Calculated properties

At the Boltzmann equation in PET-MAD, on a structure that the potential relaxed and DFT didn't level, NaZnVO4 (R-3) (temperature: 300) shows a share of the lattice thermal conductivity that is tunnelling between modes at 300 K by the Boltzmann equation in a learned potential of 59.41 %, a share of the heat-carrying phonons' scattering that is by four-phonon collisions at 300 K by the Boltzmann equation in a learned potential of 34.8 %, a free path beyond which half of the heat is carried at 300 K by the Boltzmann equation in a learned potential of 2.2 nm, a lattice thermal conductivity along a at 300 K by the Boltzmann equation in a learned potential of 0.91 W/(m K), a lattice thermal conductivity along b at 300 K by the Boltzmann equation in a learned potential of 0.91 W/(m K) and a lattice thermal conductivity along c at 300 K by the Boltzmann equation in a learned potential of 0.92 W/(m K).

According to Boltzmann equation in PET-MAD, on a structure that the potential relaxed and DFT didn't, LiAgIn2Te4 (I-4, #82) (temperature: 300) has a share of the lattice thermal conductivity that is tunnelling between modes at 300 K by the Boltzmann equation in a learned potential of 1.86 %, a share of the heat-carrying phonons' scattering that is by four-phonon collisions at 300 K by the Boltzmann equation in a learned potential of 28.4 %, a free path beyond which half of the heat is carried at 300 K by the Boltzmann equation in a learned potential of 107.5 nm, a lattice thermal conductivity along a at 300 K by the Boltzmann equation in a learned potential of 2.76 W/(m K), a lattice thermal conductivity along b at 300 K by the Boltzmann equation in a learned potential of 2.76 W/(m K) and a lattice thermal conductivity along c at 300 K by the Boltzmann equation in a learned potential of 2.71 W/(m K).

At the Boltzmann equation in PET-MAD, on a structure that the potential relaxed and DFT didn't level, InGaO3 (R3m, #160) (temperature: 300) shows a share of the lattice thermal conductivity that is tunnelling between modes at 300 K by the Boltzmann equation in a learned potential of 1.09 %, a share of the heat-carrying phonons' scattering that is by four-phonon collisions at 300 K by the Boltzmann equation in a learned potential of 3.0 %, a free path beyond which half of the heat is carried at 300 K by the Boltzmann equation in a learned potential of 64.2 nm, a lattice thermal conductivity along a at 300 K by the Boltzmann equation in a learned potential of 21.99 W/(m K), a lattice thermal conductivity along b at 300 K by the Boltzmann equation in a learned potential of 21.99 W/(m K) and a lattice thermal conductivity along c at 300 K by the Boltzmann equation in a learned potential of 19.92 W/(m K).

At the Boltzmann equation in PET-MAD, on a structure that the potential relaxed and DFT didn't level, TiSi2N4 (P21/m) (temperature: 300) shows a share of the lattice thermal conductivity that is tunnelling between modes at 300 K by the Boltzmann equation in a learned potential of 1.00 %, a share of the heat-carrying phonons' scattering that is by four-phonon collisions at 300 K by the Boltzmann equation in a learned potential of 3.0 %, a free path beyond which half of the heat is carried at 300 K by the Boltzmann equation in a learned potential of 51.6 nm, a lattice thermal conductivity along a at 300 K by the Boltzmann equation in a learned potential of 30.27 W/(m K), a lattice thermal conductivity along b at 300 K by the Boltzmann equation in a learned potential of 79.23 W/(m K) and a lattice thermal conductivity along c at 300 K by the Boltzmann equation in a learned potential of 22.44 W/(m K).

According to Boltzmann equation in PET-MAD, on a structure that the potential relaxed and DFT didn't, TiSn3O8 (Cmmm, #65) (temperature: 300) has a share of the lattice thermal conductivity that is tunnelling between modes at 300 K by the Boltzmann equation in a learned potential of 2.00 %, a share of the heat-carrying phonons' scattering that is by four-phonon collisions at 300 K by the Boltzmann equation in a learned potential of 4.0 %, a free path beyond which half of the heat is carried at 300 K by the Boltzmann equation in a learned potential of 52.8 nm, a lattice thermal conductivity along a at 300 K by the Boltzmann equation in a learned potential of 18.32 W/(m K), a lattice thermal conductivity along b at 300 K by the Boltzmann equation in a learned potential of 20.29 W/(m K) and a lattice thermal conductivity along c at 300 K by the Boltzmann equation in a learned potential of 29.55 W/(m K).

According to Boltzmann equation in PET-MAD, on a structure that the potential relaxed and DFT didn't, Mg2ZnF6 (P-31m, #162) (temperature: 300) has a share of the lattice thermal conductivity that is tunnelling between modes at 300 K by the Boltzmann equation in a learned potential of 7.00 %, a share of the heat-carrying phonons' scattering that is by four-phonon collisions at 300 K by the Boltzmann equation in a learned potential of 7.0 %, a free path beyond which half of the heat is carried at 300 K by the Boltzmann equation in a learned potential of 17.6 nm, a lattice thermal conductivity along a at 300 K by the Boltzmann equation in a learned potential of 8.08 W/(m K), a lattice thermal conductivity along b at 300 K by the Boltzmann equation in a learned potential of 8.08 W/(m K) and a lattice thermal conductivity along c at 300 K by the Boltzmann equation in a learned potential of 7.05 W/(m K).

According to Boltzmann equation in PET-MAD, on a structure that the potential relaxed and DFT didn't, CsCdSb (P4/nmm, #129) (temperature: 300) has a share of the lattice thermal conductivity that is tunnelling between modes at 300 K by the Boltzmann equation in a learned potential of 6.59 %, a share of the heat-carrying phonons' scattering that is by four-phonon collisions at 300 K by the Boltzmann equation in a learned potential of 10.4 %, a free path beyond which half of the heat is carried at 300 K by the Boltzmann equation in a learned potential of 20.4 nm, a lattice thermal conductivity along a at 300 K by the Boltzmann equation in a learned potential of 1.39 W/(m K), a lattice thermal conductivity along b at 300 K by the Boltzmann equation in a learned potential of 1.39 W/(m K) and a lattice thermal conductivity along c at 300 K by the Boltzmann equation in a learned potential of 0.49 W/(m K).

At the Boltzmann equation in PET-MAD, on a structure that the potential relaxed and DFT didn't level, Zn3NF3 (P-3m1, #164) (temperature: 300) shows a share of the lattice thermal conductivity that is tunnelling between modes at 300 K by the Boltzmann equation in a learned potential of 18.00 %, a share of the heat-carrying phonons' scattering that is by four-phonon collisions at 300 K by the Boltzmann equation in a learned potential of 21.0 %, a free path beyond which half of the heat is carried at 300 K by the Boltzmann equation in a learned potential of 8.0 nm, a lattice thermal conductivity along a at 300 K by the Boltzmann equation in a learned potential of 2.63 W/(m K), a lattice thermal conductivity along b at 300 K by the Boltzmann equation in a learned potential of 2.63 W/(m K) and a lattice thermal conductivity along c at 300 K by the Boltzmann equation in a learned potential of 1.52 W/(m K).

At the Boltzmann equation in PET-MAD, on a structure that the potential relaxed and DFT didn't level, Mg2CdAs2 (I4_1/acd, #142) (temperature: 300) shows a share of the lattice thermal conductivity that is tunnelling between modes at 300 K by the Boltzmann equation in a learned potential of 25.05 %, a share of the heat-carrying phonons' scattering that is by four-phonon collisions at 300 K by the Boltzmann equation in a learned potential of 5.9 %, a free path beyond which half of the heat is carried at 300 K by the Boltzmann equation in a learned potential of 54.8 nm, a lattice thermal conductivity along a at 300 K by the Boltzmann equation in a learned potential of 1.08 W/(m K), a lattice thermal conductivity along b at 300 K by the Boltzmann equation in a learned potential of 1.08 W/(m K) and a lattice thermal conductivity along c at 300 K by the Boltzmann equation in a learned potential of 0.90 W/(m K).

According to Boltzmann equation in PET-MAD, on a structure that the potential relaxed and DFT didn't, AgCu2TaSe4 (P-42m, #111) (temperature: 300) has a share of the lattice thermal conductivity that is tunnelling between modes at 300 K by the Boltzmann equation in a learned potential of 4.71 %, a share of the heat-carrying phonons' scattering that is by four-phonon collisions at 300 K by the Boltzmann equation in a learned potential of 34.9 %, a free path beyond which half of the heat is carried at 300 K by the Boltzmann equation in a learned potential of 42.4 nm, a lattice thermal conductivity along a at 300 K by the Boltzmann equation in a learned potential of 1.58 W/(m K), a lattice thermal conductivity along b at 300 K by the Boltzmann equation in a learned potential of 1.58 W/(m K) and a lattice thermal conductivity along c at 300 K by the Boltzmann equation in a learned potential of 1.19 W/(m K).

According to Boltzmann equation in PET-MAD, on a structure that the potential relaxed and DFT didn't, Mg2Pt3O8 (R-3m) (temperature: 300) has a share of the lattice thermal conductivity that is tunnelling between modes at 300 K by the Boltzmann equation in a learned potential of 1.72 %, a share of the heat-carrying phonons' scattering that is by four-phonon collisions at 300 K by the Boltzmann equation in a learned potential of 3.2 %, a free path beyond which half of the heat is carried at 300 K by the Boltzmann equation in a learned potential of 112.9 nm, a lattice thermal conductivity along a at 300 K by the Boltzmann equation in a learned potential of 29.61 W/(m K), a lattice thermal conductivity along b at 300 K by the Boltzmann equation in a learned potential of 29.61 W/(m K) and a lattice thermal conductivity along c at 300 K by the Boltzmann equation in a learned potential of 8.11 W/(m K).

At the Boltzmann equation in PET-MAD, on a structure that the potential relaxed and DFT didn't level, Cs2Li2SnO4 (P-1) (temperature: 300) shows a share of the lattice thermal conductivity that is tunnelling between modes at 300 K by the Boltzmann equation in a learned potential of 36.00 %, a share of the heat-carrying phonons' scattering that is by four-phonon collisions at 300 K by the Boltzmann equation in a learned potential of 11.0 %, a free path beyond which half of the heat is carried at 300 K by the Boltzmann equation in a learned potential of 3.6 nm, a lattice thermal conductivity along a at 300 K by the Boltzmann equation in a learned potential of 0.86 W/(m K), a lattice thermal conductivity along b at 300 K by the Boltzmann equation in a learned potential of 0.80 W/(m K) and a lattice thermal conductivity along c at 300 K by the Boltzmann equation in a learned potential of 0.64 W/(m K).

According to Boltzmann equation in PET-MAD, on a structure that the potential relaxed and DFT didn't, Bi2Nb3Te5 (R3m, #160) (temperature: 300) has a share of the lattice thermal conductivity that is tunnelling between modes at 300 K by the Boltzmann equation in a learned potential of 2.79 %, a share of the heat-carrying phonons' scattering that is by four-phonon collisions at 300 K by the Boltzmann equation in a learned potential of 2.2 %, a free path beyond which half of the heat is carried at 300 K by the Boltzmann equation in a learned potential of 95.9 nm, a lattice thermal conductivity along a at 300 K by the Boltzmann equation in a learned potential of 4.97 W/(m K), a lattice thermal conductivity along b at 300 K by the Boltzmann equation in a learned potential of 4.97 W/(m K) and a lattice thermal conductivity along c at 300 K by the Boltzmann equation in a learned potential of 5.33 W/(m K).

According to Boltzmann equation in PET-MAD, on a structure that the potential relaxed and DFT didn't, CuAl2SbTe2 (I-4m2, #119) (temperature: 300) has a share of the lattice thermal conductivity that is tunnelling between modes at 300 K by the Boltzmann equation in a learned potential of 0.35 %, a share of the heat-carrying phonons' scattering that is by four-phonon collisions at 300 K by the Boltzmann equation in a learned potential of 18.4 %, a free path beyond which half of the heat is carried at 300 K by the Boltzmann equation in a learned potential of 170.9 nm, a lattice thermal conductivity along a at 300 K by the Boltzmann equation in a learned potential of 16.90 W/(m K), a lattice thermal conductivity along b at 300 K by the Boltzmann equation in a learned potential of 16.90 W/(m K) and a lattice thermal conductivity along c at 300 K by the Boltzmann equation in a learned potential of 11.21 W/(m K).

According to Boltzmann equation in PET-MAD, on a structure that the potential relaxed and DFT didn't, MgTa2O6 (P42/mnm) (temperature: 300) has a share of the lattice thermal conductivity that is tunnelling between modes at 300 K by the Boltzmann equation in a learned potential of 17.03 %, a share of the heat-carrying phonons' scattering that is by four-phonon collisions at 300 K by the Boltzmann equation in a learned potential of 15.2 %, a free path beyond which half of the heat is carried at 300 K by the Boltzmann equation in a learned potential of 7.0 nm, a lattice thermal conductivity along a at 300 K by the Boltzmann equation in a learned potential of 3.70 W/(m K), a lattice thermal conductivity along b at 300 K by the Boltzmann equation in a learned potential of 3.70 W/(m K) and a lattice thermal conductivity along c at 300 K by the Boltzmann equation in a learned potential of 3.81 W/(m K).

At the Boltzmann equation in PET-MAD, on a structure that the potential relaxed and DFT didn't level, CuCdPt2O6 (Cmmm, #65) (temperature: 300) shows a share of the lattice thermal conductivity that is tunnelling between modes at 300 K by the Boltzmann equation in a learned potential of 0.62 %, a share of the heat-carrying phonons' scattering that is by four-phonon collisions at 300 K by the Boltzmann equation in a learned potential of 9.4 %, a free path beyond which half of the heat is carried at 300 K by the Boltzmann equation in a learned potential of 99.4 nm, a lattice thermal conductivity along a at 300 K by the Boltzmann equation in a learned potential of 25.87 W/(m K), a lattice thermal conductivity along b at 300 K by the Boltzmann equation in a learned potential of 17.16 W/(m K) and a lattice thermal conductivity along c at 300 K by the Boltzmann equation in a learned potential of 43.34 W/(m K).